Calculated properties

formula, space group, case, functional, remark, result
GaV2C MAX phase(10-10), -, slab thickness = 10.0 Å, r²SCAN+SOC, -, calculated band gap 0.00 eV
Co2TaB4, Immm, "V_{Ta}^0, 35-atom simulation cell", DFT (r2SCAN), -, density of states within about 0.4 eV of the Fermi level 0.405 states/eV per atom
Al5GaInP7, R3m, "V_{Al}^0 (site 2 of 5), 42-atom simulation cell", EV93, doubtful, calculated widest gap near the Fermi level 0.950 eV
B20 AlPt, -, "Ge_{Al}, 1 in every 16 substituted", rVV10, -, density of states within about 0.4 eV of the Fermi level 0.134 states/eV per atom
CrGaInScO6, R3, -, LDA+U, -, net moment 0.30 μB per atom
Lu2NbVO8, I-4m2, -, DFT-LDA, -, volume 12.8 Å³ per atom
Rh3HfB, Pm-3m, "V_{Hf}^0, 35-atom host supercell, chemical potentials taken from the elemental phases", DFT-LDA, doubtful: it includes the strain energy of another functional's geometry, defect formation energy 5.05 eV
AlIr2TiY, I-4m2, "V_{Ir}^0, 25-atom simulation cell", DFT (PBEsol), -, density of states within about 0.4 eV of the Fermi level 0.782 states/eV per atom
Al2AgMgSr, Imm2, -, DFT (PBEsol), without LO-TO splitting, top optical phonon 287 cm⁻¹
Ba2ZrMoO6, I4/mmm, -, WC, -, density of states within about 0.4 eV of the Fermi level 0.400 states/eV per atom; spin polarisation near the Fermi level 21.28 %; largest spin moment on one atom 0.508 μB
CuAu I, -, "Sb_{Au}, 1 in every 16 substituted", DFT (PBEsol), -, substitution energy 0.47 eV
V6Mo, C2/m, -, PET-MAD-S 1.6 (machine-learned potential), -, lowest optical phonon at the zone centre (negative if imaginary) 163.3 cm⁻¹
K5RbAs2(11-20), P3m1, slab thickness = 5.8 Å, HSEsol, doubtful: it includes the strain energy of another functional's geometry, surface energy 0.17 J/m²
ZnIn2SiN4, Fmm2, -, DFT (r2SCAN), -, density 6.162 g/cm³; mean distance to the nearest neighbour 1.899 Å; mean distance from Zn to its 4 nearest neighbours 2.105 Å
Mn2CrSi, P4/mmm, -, DFT (r2SCAN), -, elastic constant C13 190.2 GPa; elastic constant C33 501.9 GPa; elastic constant C44 141.3 GPa; Poisson's ratio (Hill average) 0.280; longitudinal speed of sound in a polycrystal 8.047 km/s; transverse speed of sound in a polycrystal 4.449 km/s
Sn2CuPd5, Pbam, "Sn_{Pd}^0 (site 2 of 3), 32-atom simulation cell", DFT (r2SCAN), -, density of states within about 0.4 eV of the Fermi level 0.397 states/eV per atom
CoSc2SiGe, C2/m, -, DFT (r2SCAN), -, bulk modulus 122 GPa
InPd2Ce2(1 0 0), P4/mbm, slab thickness = 3.8 Å, DFT (PBEsol), doubtful, spin polarisation near the Fermi level 77.77 %
Sn4Cu3AgNi8, P4/mmm, -, N12, -, density of states within about 0.4 eV of the Fermi level 0.534 states/eV per atom
NbCoAl, I4mm, "Ta substituting for Nb, 1 in 9", hybrid DFT (HSE06), doubtful, substitution energy 0.08 eV
LuB2C, Pbam, "S_{C}, 1 in every 8 substituted", PET-MAD-S 1.6 (machine-learned potential), -, substitution energy 1.69 eV
ZnCaPH(11-20), P6_3mc, slab thickness = 9.9 Å, hybrid DFT (HSE06), -, distance between the film's outermost nuclei 8.249 Å; shortest distance between two atoms 1.654 Å
Mg3Zn5O8, Pm, -, DFT (PBEsol), -, volume 11.9 Å³ per atom
InPt2Sc3, P4/mmm, -, DFT (PBEsol), -, energy of formation -0.97 eV per atom
RhCoLa6C8, P-1, -, MACE-MPA-0 (machine-learned potential), -, transverse speed of sound in a polycrystal 1.900 km/s; elastic Debye temperature 246.4 K
SnTi3, Pm-3m, "Hf_{Sn}, 1 in every 8 substituted", PET-OMat-S (machine-learned potential), -, substitution energy 1.43 eV
Ta4Nb5, I4/mmm, -, MACE-MPA-0 (machine-learned potential), -, bulk modulus 175 GPa
PtCo2Ir(1 0 0), P4/nmm, slab thickness = 7.4 Å, hybrid DFT (HSE06), -, density of states within about 0.2 eV of the Fermi level 0.354 states/eV per atom; spin polarisation near the Fermi level 0.45 %
Mg6MnGa2, -, "(10-10) film, about 14 Å thick (on the ordered crystal's own axes), with Al for the outermost Ga", HSE12s, -, calculated band gap 0.00 eV
CsICl6(11-20), R-3m, slab thickness = 10.0 Å, DFT (PBEsol), -, ionization potential 7.25 eV
Cu2Ba2O3(1 0 0), C2/m, slab thickness = 6.5 Å, DFT (PBEsol), -, electron affinity 1.77 eV
WV6O12, R-3, "O_{i}^0, 38-atom simulation cell", DFT-LDA, -, density of states within about 0.4 eV of the Fermi level 0.601 states/eV per atom; spin polarisation near the Fermi level 70.42 %; net spin moment of the cell 22.13 μB; largest spin moment on one atom 1.715 μB